Simulation summary

## ScNiAl₂ in Cmcm, no. 63, (001) surface plane, film thickness 10.0 Å
HSE06 results
calculated VBM–CBM gap: 0.00 eV